Computed values

1. W3MoSe6Te2 in Pmm2: PBE+D3(BJ) lowest ω_opt(Γ) (< 0 if imaginary) 27.24 cm-1
2. Co2IrAg in Pmm2: PBEsol density of states N(E) averaged over approximately EF ± 0.2 eV 1.082 states/eV per atom, average band velocity magnitude at EF 2.471 10⁵ m/s, spin polarization near EF -38.82 %, largest local spin magnetic moment μ_spin 1.806 μ_B, intraband plasma frequency ωp (isotropic average) 4.648 eV, direction-averaged resistivity scaling figure of merit (ρ0λ) 8.922 10⁻¹⁶ Ω m²